DFT results

## LN-type ZnSnO3, sodium at the tin position (Na(Sn)), 1 in 8
DFT (r2SCAN) results
lattice constant a: 5.266 Å
lattice constant c: 14.10 Å
mean distance from the doped site to its 6 nearest neighbours: 2.264 Å
change in volume per atom: 0.401 %

## NbMoO5 (space group P4/nmm, #129)
DFT (r2SCAN) results
remark: doubtful
lattice constant a: 6.998 Å
lattice constant c: 4.003 Å
mean distance to the nearest neighbour: 1.801 Å

## TiBr2 (space group C2/m)
r2SCAN+D3(BJ) results
lattice constant a: 13.63 Å
lattice constant b: 3.408 Å
lattice constant c: 6.157 Å

## scheelite-type ScVO4 (space group I41/a, #88), ruthenium at the scandium position (Ru(Sc)), 1 in 10
DFT (r2SCAN) results
lattice constant a: 4.839 Å
lattice constant c: 10.70 Å
mean distance from the doped site to its 8 nearest neighbours: 2.255 Å
change in volume per atom: 0.161 %